Calculated properties

crystal & symmetry & method & enthalpy of formation [eV/atom] \\
\hline
SmLiS$_{2}$ & R$\bar{3}$m & r²SCAN & -1.93 \\